[r²SCAN] Ge1 Si6 Sn5 (Cm, No. 8) (remark: doubtful: it includes the strain energy of another functional's geometry): energy of mixing from SiGe and SiSn in the Cm structure = -7.924 meV/atom
[GGA-PBE] Ge1 Si3 Sn2 (Cm, No. 8): energy of mixing from SiGe and SiSn in the Cm structure = 3.131 meV/atom
[GGA-PBEsol] Ge2 Si3 Sn1 (Cm, No. 8): energy of mixing from SiGe and SiSn in the Cm structure = 24.69 meV/atom